Calculations on substitutional Ni on the Pd site in a freestanding pentagonal PdSe2 monolayer with HSE06 (remark: a hybrid suits the metal reservoir poorly; a lower bound, as the guest's own compounds aren't counted; not checked against measurements) yield a formation energy when neutral (Se-rich, with Ni from fcc Ni) of -0.93 eV and a formation energy when neutral (Pd-rich, with Ni from fcc Ni) of 0.37 eV.
With rev-vdW-DF2, we obtain for B adsorbed on free-standing single-layer 2H-WS2 (remark: the same atoms are lower as another defect; not checked against measurements) a formation energy when neutral (from α-B) of 4.11 eV.
With r2SCAN+rVV10, we obtain for Ge on Se's site in free-standing monolayer InSe (remark: a lower bound, as the guest's own compounds aren't counted; not checked against measurements) a formation energy when neutral (In-rich, with Ge from diamond-structure Ge) of 1.79 eV and a formation energy when neutral (Se-rich, with Ge from diamond-structure Ge) of 2.98 eV.
With r2SCAN+rVV10, we obtain for H substituting for S in free-standing monolayer 1T-ZrS2 (remark: depends on the cell's size; not checked against measurements) a formation energy when neutral (from H2 gas and α-S) of 2.50 eV.
Calculations on the cross-layer V_S–P_S complex in freestanding single-layer 2H-MoS2 with r2SCAN+rVV10 (remark: not checked against measurements) yield a formation energy when neutral (from black P and α-S) of 4.83 eV.
With HSE06, we obtain for an adatom of H on the Se face on free-standing monolayer MoSSe (Janus 2H) (remark: the same atoms are lower as another defect; not checked against measurements) a formation energy when neutral (from H2 gas) of 1.80 eV.
With rev-vdW-DF2, we obtain for N_Te–V_Te complex with both defects in the same Te plane of free-standing monolayer 2H-MoTe2 (remark: a lower bound, as the guest's own compounds aren't counted; not checked against measurements) a formation energy when neutral (Mo-rich, with N from N2 gas) of 2.46 eV and a formation energy when neutral (Te-rich, with N from N2 gas) of 2.99 eV.
Calculations on the cross-layer V_Se–O_Se complex in freestanding single-layer 2H-MoSe2 with HSE06 (remark: a lower bound, as the guest's own compounds aren't counted; not checked against measurements) yield a formation energy when neutral (Mo-rich, with O from O2 gas) of -0.84 eV and a formation energy when neutral (Se-rich, with O from O2 gas) of 1.47 eV.
Calculations on C on B's site beside C on N's site in free-standing monolayer h-BN with r2SCAN+rVV10 (remark: not checked against measurements) yield a formation energy when neutral (from graphite, α-B and N2 gas) of 4.95 eV.
Calculations on hafnium atom replacing tungsten next to a missing selenium atom in a free-standing 2H-WSe2 monolayer with HSE06 (remark: not checked against measurements) yield a formation energy when neutral (from hcp Hf, bcc W and solid Se) of 1.95 eV.
Calculations on Ga-site In in free-standing GaS single layer with HSE06 (remark: a lower bound, as the guest's own compounds aren't counted; not checked against measurements) yield a formation energy when neutral (Ga-rich, with In from solid In) of 0.38 eV and a formation energy when neutral (S-rich, with In from solid In) of -1.17 eV.
With HSE06, we obtain for Mo on an inner site of N in free-standing monolayer MoSi2N4 (remark: not checked against measurements) a formation energy when neutral (from bcc Mo and N2 gas) of 6.98 eV.
With r2SCAN+rVV10, we obtain for monolayer puckered GeS (free-standing) containing Sb_Ge (remark: not checked against measurements) a formation energy when neutral (from solid Sb and diamond-structure Ge) of 1.10 eV.
With HSE06, we obtain for Ag adsorbed on a freestanding phosphorene monolayer (remark: not checked against measurements) a formation energy when neutral (from fcc Ag) of 1.52 eV.
With HSE06, we obtain for Ir on Pt's site beside a vacancy of S in free-standing monolayer 1T-PtS2 (remark: a hybrid suits the metal reservoir poorly; not checked against measurements) a formation energy when neutral (from fcc Ir, fcc Pt and α-S) of 2.33 eV.
Calculations on isolated Y adatom on an unsupported 1T-SnS2 monolayer with r2SCAN+rVV10 (remark: depends on the cell's size; not checked against measurements) yield a formation energy when neutral (from hcp Y) of -1.75 eV.
With rev-vdW-DF2, we obtain for Mn substituting for Hf in free-standing monolayer 1T-HfSe2 (remark: a lower bound, as the guest's own compounds aren't counted; not checked against measurements) a formation energy when neutral (Hf-rich, with Mn from α-Mn) of 3.13 eV and a formation energy when neutral (Se-rich, with Mn from α-Mn) of -0.69 eV.
With r2SCAN+rVV10, we obtain for W_N(inner) in freestanding 1L WSi2N4 (remark: not checked against measurements) a formation energy when neutral (from bcc W and N2 gas) of 8.83 eV.
Calculations on monolayer puckered SnSe (free-standing) containing S_Se with HSE06 (remark: a lower bound, as the guest's own compounds aren't counted; not checked against measurements) yield a formation energy when neutral (Sn-rich, with S from α-S) of -0.79 eV and a formation energy when neutral (Se-rich, with S from α-S) of -0.01 eV.
With r2SCAN+rVV10, we obtain for an adatom of Sb on free-standing monolayer 1T-SnSe2 (remark: depends on the cell's size; not checked against measurements) a formation energy when neutral (from solid Sb) of 1.00 eV.
Calculations on a vacancy of Zr in free-standing monolayer ZrNCl (β) with HSE06 (remark: not checked against measurements) yield a formation energy when neutral (from hcp Zr) of 10.58 eV.